According to PBE0-D3(BJ)//ωB97X-D3(BJ), the gas-phase ion-pair formation e⁻ + SiEtCl → SiEt⁺ + Cl⁻ + e⁻ (remark: not checked against measurements) has a thermochemical threshold energy at 0 K of 7.78 eV.